DFT results

Q: What does r²SCAN give for a Ga atom (bonded to 4 O; 3.30 Å from the defect) at interstitial H (charge +1; as a hydroxyl; nearest metals Zn at 2.5 Å, Zn at 2.5 Å, In at 2.8 Å, In at 2.8 Å and Ga at 2.9 Å) in amorphous InGaZnO4 of low density (5.24 g/cm³) (remark: such values missed their lab check; a learned potential made the glass; includes a lasting rearrangement of the glass)?
A: The quadrupole coupling C_Q of ⁷¹Ga is 17.2 MHz and the field-gradient asymmetry η is 0.21.